First-principles data

crystal	space group	theory	result
NaCaAsO4	Pnma	HSE06	calculated direct band gap 5.71 eV; calculated electronic band gap E_g with SOC included 5.71 eV
perovskite potassium vanadium trifluoride	-	HSE06	calculated direct band gap 3.86 eV